Calculated properties

Crystal; System; Theory; Remark; Transition level above valence band of amorphous InGa3Zn2O8 (+3/+1) [eV]
an O vacancy with added H near the interface of amorphous HfO2 on amorphous InGa3Zn2O8; 1.4 Å into the amorphous InGa3Zn2O8 from interface 1; HISS; "one site in one model; the glass itself may hold the carrier; the passivant doesn't stay bonded at the defect; includes a wider rearrangement of the stack; its depth differs with its charge; the same calculation in HSE06 missed its lab check"; 3.72